DFT results

Formula & Symmetry & System & Functional & Remark & Result \\
\hline
Cs2CdTiSe4 & C2/c & - & r²SCAN with independent particles and HSE06's gap, where absorption reaches 1 per μm & 0.30 eV above the gap & photon energy at α = 1 × 10⁴ cm⁻¹ 2.63 eV \\
Cl$_4$F$_6$Si$_3$ & P-1 & - & r²SCAN+rVV10 with independent particles and HSE06's gap, where absorption reaches 1 per μm & - & photon energy at α = 1 × 10⁴ cm⁻¹ 3.15 eV \\
BrSSc & Pmmn & - & r²SCAN with independent particles and HSE06's gap, where absorption reaches 1 per μm & - & photon energy at α = 1 × 10⁴ cm⁻¹ 3.37 eV \\
Br$_6$Li$_2$Ti & P-31m & gap: HSE06, wavelength: 589, thickness: 500 & r²SCAN+rVV10 with independent particles and HSE06's gap, where absorption reaches 1 per μm & - & photon energy at α = 1 × 10⁴ cm⁻¹ 2.62 eV \\
CsRbS & Pnma & gap: HSE06, wavelength: 589, thickness: 500 & r²SCAN+rVV10 with independent particles and HSE06's gap, where absorption reaches 1 per μm & - & photon energy at α = 1 × 10⁴ cm⁻¹ 3.62 eV \\
Ag$_3$As$_2$Rb$_3$ & R-3m & - & r²SCAN+rVV10 with independent particles and r²SCAN+rVV10's gap, where absorption reaches 1 per μm & - & photon energy at α = 1 × 10⁴ cm⁻¹ 1.56 eV \\
CuGaK$_2$P$_2$ & Pmmn & - & r²SCAN+rVV10 with independent particles and HSE06's gap, where absorption reaches 1 per μm & by direct transitions alone, 0.08 eV above the indirect gap & photon energy at α = 1 × 10⁴ cm⁻¹ 0.81 eV \\
orthorhombic As$_2$O$_5$ & - & - & r²SCAN+rVV10 with independent particles and HSE06's gap, where absorption reaches 1 per μm & 0.77 eV above the gap & photon energy at α = 1 × 10⁴ cm⁻¹ 4.71 eV \\
B$_2$Ba$_3$S$_6$ & R-3c & - & r²SCAN+rVV10 with independent particles and HSE06's gap, where absorption reaches 1 per μm & by direct transitions alone, 0.18 eV above the indirect gap & photon energy at α = 1 × 10⁴ cm⁻¹ 4.14 eV \\
tetragonal MgMoO$_6$Sr$_2$ & - & - & r²SCAN with independent particles and HSE06's gap, where absorption reaches 1 per μm & - & photon energy at α = 1 × 10⁴ cm⁻¹ 3.80 eV \\
BO$_{12}$Sb$_3$W$_2$ & P1 & - & r²SCAN with independent particles and HSE06's gap, where absorption reaches 1 per μm & 0.43 eV above the gap & photon energy at α = 1 × 10⁴ cm⁻¹ 3.84 eV \\
claudetite II (As$_2$O$_3$) & - & - & r²SCAN with independent particles and HSE06's gap, where absorption reaches 1 per μm & by direct transitions alone, 0.26 eV above the indirect gap & photon energy at α = 1 × 10⁴ cm⁻¹ 5.41 eV \\
KNaAu2H6 & P4/nmm & - & an independent-particle absorption spectrum (r²SCAN, shifted to HSE06's gap) & by direct transitions alone, 0.05 eV above the indirect gap & photon energy at α = 1 × 10⁴ cm⁻¹ 1.61 eV \\
AsBeNa & P6$_3$/mmc & - & r²SCAN+rVV10 with independent particles and HSE06's gap, where absorption reaches 1 per μm & by direct transitions alone, 0.61 eV above the indirect gap & photon energy at α = 1 × 10⁴ cm⁻¹ 2.60 eV \\
vacancy-ordered double perovskite Cl$_6$Rb$_2$Te & - & - & r²SCAN+rVV10 with independent particles and HSE06's gap, where absorption reaches 1 per μm & by direct transitions alone, 0.28 eV above the indirect gap & photon energy at α = 1 × 10⁴ cm⁻¹ 3.45 eV \\
Rb2Pd3S4 & Fmmm & - & r²SCAN+rVV10 with independent particles and HSE06's gap, where absorption reaches 1 per μm & by direct transitions alone, 0.15 eV above the indirect gap & photon energy at α = 1 × 10⁴ cm⁻¹ 2.30 eV \\
Br$_2$NNb & P2$_1$/m & - & an independent-particle absorption spectrum (r²SCAN+D4, shifted to HSE06's gap) & - & photon energy at α = 1 × 10⁴ cm⁻¹ 2.61 eV; high-frequency dielectric constant ε$_∞$ in the independent-particle approximation 5.17; difference in optical absorption threshold between polarizations 0.55 eV; calculated offset of the absorption edge above E$_g$ 0.34 eV \\
Ca2TiSiO6 & Fm-3m & - & an independent-particle absorption spectrum (r²SCAN, shifted to G0W0's gap) & - & photon energy at α = 1 × 10⁴ cm⁻¹ 4.88 eV; optical anisotropy Δn (230 nm) 0.000; real part of the complex refractive index at 230 nm 2.72; calculated offset of the absorption edge above E$_g$ 0.17 eV \\
F$_3$Sn & Fm-3m & - & r²SCAN with independent particles and HSE06's gap, where absorption reaches 1 per μm & by direct transitions alone, 0.56 eV above the indirect gap & photon energy at α = 1 × 10⁴ cm⁻¹ 4.70 eV \\
HgK$_2$S$_4$Si & I-4 & gap: HSE06, wavelength: 1064, thickness: 500 & PBE with independent particles and HSE06's gap, where absorption reaches 1 per μm & by direct transitions alone, 0.23 eV above the indirect gap & photon energy at α = 1 × 10⁴ cm⁻¹ 3.20 eV \\
Pb3(CN2)S2 & C2/m & gap: HSE06, wavelength: 589, thickness: 500 & r²SCAN+rVV10 with independent particles and HSE06's gap, where absorption reaches 1 per μm & by direct transitions alone, 0.22 eV above the indirect gap & photon energy at α = 1 × 10⁴ cm⁻¹ 2.39 eV \\
BF$_5$In$_2$ & P-1 & - & r²SCAN with independent particles and HSE06's gap, where absorption reaches 1 per μm & by direct transitions alone, 0.15 eV above the indirect gap & photon energy at α = 1 × 10⁴ cm⁻¹ 2.68 eV \\
CaLi$_4$Sn$_4$Te$_7$ & P-3m1 & - & r²SCAN+rVV10 with independent particles and HSE06's gap, where absorption reaches 1 per μm & - & photon energy at α = 1 × 10⁴ cm⁻¹ 1.27 eV \\
Br$_2$NbS$_2$ & C2/m & - & an independent-particle absorption spectrum (r²SCAN+D4, shifted to HSE06's gap) & - & photon energy at α = 1 × 10⁴ cm⁻¹ 2.86 eV; high-frequency dielectric constant ε$_∞$ in the independent-particle approximation 5.93; calculated offset of the absorption edge above E$_g$ 0.49 eV \\